Simulation summary

formula & space group & functional & remark & energy of mixing from Fe3NiSb8 and Fe3NiAs8 in the P2/m structure [meV/atom] \\
\hline
monoclinic Fe₃NiSbAs₇ & Pm & AM05 & doubtful: it includes the strain energy of another functional's geometry & 28.79 \\
monoclinic Fe₃NiSb₇As & Pm & AM05 & doubtful: it includes the strain energy of another functional's geometry & 20.20 \\